m-phase Hf0.5Zr0.5O2 with P21/c symmetry, coherent with the (101) plane of the polar phase at +3% biaxial strain, in its own most stable orientation, one SQS supercell (Hf16Zr16O64)
functional: r²SCAN+rVV10
mean BEC of Hf: 5.21 e
mean BEC of Zr: 5.28 e
mean BEC of O: -2.62 e